Simulation summary

compound	symmetry	method	energy separation between the two highest valence bands [eV]
YScSe3	R3	r²SCAN+rVV10	0.00
lanthanum yttrium sulfide	Pnma, no. 62	DFT-r2SCAN	0.00
Ho4Na5Si4O16F	I-4, no. 82	DFT-r2SCAN	0.00
RaMg2H6	P4/mmm	DFT-r2SCAN	0.41
Rb5ICl4	C2/m, no. 12	r²SCAN+rVV10	0.29
RbH3P2O6	P-1, no. 2	DFT-r2SCAN	0.31
PtLa2BaO5	P4/mbm, no. 127	DFT-r2SCAN	0.03
NbIBrCl2	Immm, no. 71	r²SCAN+rVV10	0.60
RhSc2Na3O6	C2/m, no. 12	DFT-r2SCAN	0.04
distrontium stannate	P42/ncm, no. 138	DFT-r2SCAN	0.00
MgAg2F4	I4/mmm, no. 139	DFT-r2SCAN	0.03
PdNa4P2S8	P-1, no. 2	DFT-r2SCAN	0.04
La3SbO7	Cmcm, no. 63	DFT-r2SCAN	0.02
Zr2CaSrO6	Cmmm, no. 65	DFT-r2SCAN	0.00
C14H11FN2OS	P-1, no. 2	r²SCAN+rVV10	0.17
C14H15ClN2O	P-1	r²SCAN+rVV10	0.02
Zn2Tl3NaF8	P-3m1, no. 164	DFT-r2SCAN	0.00
CdHgO2	R-3m, no. 166	DFT-r2SCAN	0.00
Bi3InTe6	Cmc21	r²SCAN+rVV10	0.01
Cs3TlMg2Br8	P-3m1	r²SCAN+rVV10	0.43
C10H18CdN4O8	C2/m, no. 12	r²SCAN+rVV10	0.33
SrNaKCl4	Imma, no. 74	r²SCAN+rVV10	0.01
Zn2TeSe	Cm, no. 8	r²SCAN+rVV10	0.06
HfI2Cl2	P2/c, no. 13	r²SCAN+rVV10	0.00
C12H17AlK4O18	P-1, no. 2	r²SCAN+rVV10	0.03
ZrW2O8	P213	DFT-r2SCAN	0.00
mazorite (tribarium phosphate)	-	DFT-r2SCAN	0.00
Rb2Sb4S7	P21/c, no. 14	r²SCAN+rVV10	0.07
GaInCu2Te4	I-42m, no. 121	r²SCAN+rVV10	0.00
Ba2Si5N8	Pmn21, no. 31	DFT-r2SCAN	0.00
Na2BO3H	Pnma, no. 62	DFT-r2SCAN	0.00
K2MgWO10P2	P41212, no. 92	DFT-r2SCAN	0.00